We ran MS0 on ZrNi2Cu (I4/mmm) (on the lattice of ZrPd2Cu) and found that its density of states N(E) averaged over approximately EF ± 0.2 eV is 0.458 states/eV per atom, its average electron speed at the Fermi level is 4.238 10⁵ m/s and its highest spin magnetic moment among all atomic sites is 0.000 μB.

When ordered Mg₀.₅Zn₀.₅ZrPt₂ (No. 160) (R3m order with 25% unlike pairs) is calculated with HSE06 (remark: doubtful: it includes the strain energy of another functional's geometry), the ΔEf is -0.98 eV/atom.

We ran PBEsol on Sc₅GaTe₄ (No. 87) (at 0.5 GPa) and found that its V/N is 23.6 Å³/atom.

We ran PET-OMAD-S (machine-learned potential) on HfTa₄W₅ (No. 123) (+3.6% shear strain between [100] and [001]) and found that its ΔE vs. the undeformed cell is 3.757 meV atom⁻¹ and its shear stress is 2.022 GPa.